Calculations on CaSn2CdO4 [Pm] (at 1.5 GPa) with MACE-MPA-0 (machine-learned potential) yield an atomic volume of 18 Å³/atom.